DFT results

Task: estimate the SevenNet-l3i5 (machine-learned potential) result for C substituting for N in Ba2NH (space group P-3m1) (1 in 9).
Answer: substitution energy E_sub 3.2 eV

Task: estimate the AM05 result for Nb-site Ti (Ti(Nb)) in hexagonal niobium digermanide (NbGe2) (space group No. 181) (substituted fraction x = 1/9) (remark: doubtful: it includes the strain energy of another functional's geometry).
Answer: substitution energy E_sub -0.4 eV

Q: What does DFT-PBEsol give for Pb-site Sn (Sn(Pb)) in tetragonal Pb2TiNbO6 (space group No. 123) (substituted fraction x = 1/8)?
A: The substitution energy E_sub is 0.3 eV.

Q: What does SCAN+rVV10 give for In-site Sn (Sn(In)) in hexagonal indium monobismuthide (InBi) (space group No. 187) (substituted fraction x = 1/18) (remark: doubtful: it includes the strain energy of another functional's geometry)?
A: The substitution energy E_sub is -0.1 eV.

Q: What does PET-OMat-S (machine-learned potential) give for Ti-site vanadium in tetragonal TiNb2Cu (space group No. 99) (substituted fraction x = 1/8)?
A: The substitution energy E_sub is 0.4 eV.

Q: What does DFT-r2SCAN give for Rh-site Ni (Ni(Rh)) in orthorhombic Li3RhH4 (space group No. 63) (substituted fraction x = 1/8)?
A: The substitution energy E_sub is 1.3 eV.

Q: What does DFT-r2SCAN give for As-site Ni (Ni(As)) (8-fold site) in monoclinic niobium diarsenide (NbAs2) (space group No. 12) (substituted fraction x = 1/24)?
A: The substitution energy E_sub is 2.4 eV.

Task: estimate the DFT-PBEsol result for Co-site Fe (Fe(Co)) in orthorhombic Zr2CoNiSb2 (space group No. 43) (substituted fraction x = 1/4).
Answer: substitution energy E_sub -0.1 eV

Task: estimate the r2SCAN+rVV10 result for Ir substituting for Rh (next to 12 Rh) in TaRh7 (space group Fm-3m) (1 in 28) (remark: doubtful: it includes the strain energy of another functional's geometry).
Answer: substitution energy E_sub -0.1 eV

Q: What does vdW-DF3-opt2 give for Ge-site Ir (Ir(Ge)) in trigonal GST147 (substituted fraction x = 1/4) (remark: doubtful: it includes the strain energy of another functional's geometry)?
A: The substitution energy E_sub is 1.1 eV.

Task: estimate the DFT-HSE06 result for Sb-site Te (Te(Sb)) (site 1 of 2) in monoclinic ordered ZnSnAs0.5Sb1.5 (space group No. 5) (substituted fraction x = 1/12) (remark: doubtful).
Answer: substitution energy E_sub 0.3 eV

Q: What does DFT-r2SCAN give for O-site Se (Se(O)) (3-fold site) in rhombohedral HfNb3O6 (space group No. 148) (substituted fraction x = 1/24) (remark: doubtful: two programs disagree under PBEsol)?
A: The substitution energy E_sub is 4.7 eV.